First-principles data

YHCl (space group R-3m)
functional: r2SCAN+rVV10
density: 3.76 g/cm³
formation energy ΔE_cp relative to the most competing phases: -58 meV/atom
E_coh: 4.36 eV per atom
DOS(E_F): 0.15 per eV per atom